First-principles data

pristine tantalum (110) substrate, surface Ta atom (bonded to 10 Ta, and to N of the adsorbate; 0.3 Å above the adsorbate-free surface's top heavy atom; one of 2 alike) beside intact adsorbed SiMe2(NMe2)2, surface coverage 0.81 nm⁻²
functional: r2SCAN ΔSCF on r2SCAN+rVV10 geometries
remark: its lab check passed, but had no case like this; at best metastable, as a reacted form is lower
binding energy of the Ta 4f7/2 photoemission line (zero at the Fermi level, calibrated using one measured line): 22.25 eV
Ta 4f7/2 chemical shift referenced to the substrate's own Ta 4f7/2 line: 0.68 eV
initial-state contribution to the Ta 4f7/2 core-level shift relative to the substrate peak: 0.79 eV
relaxation contribution to the Ta 4f7/2 chemical shift with respect to the substrate peak: -0.11 eV

bare monoclinic HfO2(-111), Ta atom (in F4Ta; bonded to 4 F, and to 3 O of the surface) of reacted TaF5 (split into F4Ta (on Hf and O) and F (on Hf)), coverage 0.76 per nm²
functional: r2SCAN ΔSCF on r2SCAN+rVV10 geometries
remark: its lab check passed, but had no case like this; its calibration, in a metal, may not carry over; other products may be lower; less sure for a transition metal in a compound
E_B(Ta 4f7/2) (adsorbate-free surface E_vac = 0, calibrated to one experimental line): 32.53 eV

structurally distorted (100)-oriented cubic TaN with a bare surface, surface Ta atom (bonded to 5 N, and to Cl of the adsorbate; 0.7 Å below the adsorbate-free surface's top heavy atom; one of 2 alike) beside intact adsorbed TiCl4, surface coverage 0.65 nm⁻²
functional: r2SCAN ΔSCF on r2SCAN+rVV10 geometries
remark: its lab check passed, but had no case like this; the thin slab distorts; the surface is metastable, as it has a lower form; the slab is probably too thin, so it may be 0.4 eV off; its calibration, in a metal, may not carry over
binding energy of the Ta 4f7/2 photoemission line (zero at the Fermi level, calibrated using one measured line): 24.10 eV